Computed values

Formula	Symmetry	System	Theory	Remark	Result
Ba2AlSbSe5	Cmc21	-	r²SCAN+rVV10	-	root mean square displacement (RMSD) of Ba along the crystallographic a axis at 298 K 0.094 Å; r.m.s. amplitude of vibration of barium parallel to the b axis at 298 K 0.125 Å; rms thermal displacement of Ba atoms parallel to c at 298 K 0.117 Å; root mean square displacement (RMSD) of Al along the crystallographic a axis at 298 K 0.097 Å; r.m.s. amplitude of vibration of aluminum parallel to the b axis at 298 K 0.105 Å; rms thermal displacement of Al atoms parallel to c at 298 K 0.113 Å
Pt2FeGe	Fmmm, no. 69	-	r²SCAN + spin-orbit coupling	-	orbital contribution to the Fe magnetic moment with spins oriented along the a axis 0.018 μ_B; orbital contribution to the Ge magnetic moment with spins oriented along the a axis 0.005 μ_B; μ_orb of Fe (spins ∥ b) 0.060 μ_B; μ_orb of Ge (spins ∥ b) 0.004 μ_B
beta-GaSe	P63/mmc	holes	HSE06 + spin-orbit coupling	-	Seebeck coefficient (1e+21 cm⁻³ doping, 300 K) 27 μV/K
Rb3AuS2	R-3c, no. 167	-	r²SCAN+rVV10	-	Au quadrupolar coupling constant CQ (absolute value) 805 MHz; highest zero-field quadrupole resonance frequency of the Au nuclei 402 MHz
brownmillerite Sr2In2O5	Ima2, no. 46	strontium self-interstitial, under the most favorable growth conditions for the defect	r²SCAN with HSE06 band edges	further charges may be stable	formation energy with the Fermi level at midgap 0.95 eV
Ti2Ni2IrPtGa2	Pm	-	DFT (r2SCAN)	-	total ms (with SOC) 0.15 μB per formula unit
a-Sb–Te–Se (17 at.% Sb, 47 at.% Te and 36 at.% Se)	-	-	r²SCAN+rVV10	-	formation energy E_f 0.002 eV atom⁻¹
rutile MgF2	-	zinc incorporated on the magnesium sublattice	r²SCAN with HSE06 band edges	-	(2-/0) charge transition level below the CBM 0.23 eV
Al2Si2O7	C2/m	Ti on Al's site, in the growth that favours it most	r²SCAN with HSE06 band edges	The perfect crystal gains by a distortion that a defect or a carrier set off in another calculation, so it is probably unstable at 0 K, and these numbers are for the undistorted form; Its formation energy is below zero at every Fermi level, so either the crystal takes up this defect in bulk, or a competing phase that would limit it isn't listed	formation energy with the Fermi level at midgap -0.78 eV
LaSbSe	P4/nmm	-	r²SCAN+rVV10	-	volume-specific absorption cross-section σ_abs/V of a small sphere in H₂O (700–1350 nm) 7.1 μm²/μm³
CuV2O6	C2/c, no. 15	at a temperature of 300 K	DFT (r2SCAN)	-	phonon frequency below which 90% of the heat is carried 689 cm-1
FeVSe3	P21, no. 4	-	hybrid DFT (HSE06)	-	computed Eg^dir 1.54 eV